* Ac₆US₁₂ [R3̄]: r2SCAN+rVV10 calculated smallest direct gap including spin–orbit coupling (SOC) 0.66 eV
* Cs₄ThSe₄ [C2/m]: r2SCAN+rVV10 calculated smallest direct gap including spin–orbit coupling (SOC) 2.42 eV